DFT results

compound; case; functional; remark; ¹⁷O quadrupole coupling C_Q (eQV_zz/h) [MHz]
reduced-density amorphous InGaZnO4 (ρ = 5.24 g cm⁻³); O atom (bonded to 2 In and 2 Zn at 1.98 to 2.24 Å), quenched, defect-free, sample ID 7; HSE06 on r2SCAN geometries; "such values missed their lab check; a learned potential made the glass"; 1.95